Calculated properties

With r2SCAN on HSE06 geometries, we obtain for niobium at the silicon position (Nb_Si) in 4H-silicon carbide (4H, charge -1, S = 1, quasi-cubic Si site, approx. C_3v symmetry) a net spin on all the C atoms of 0.38 electrons, a net spin on all the Nb atoms of 1.24 electrons and a net spin on all the Si atoms of 0.38 electrons.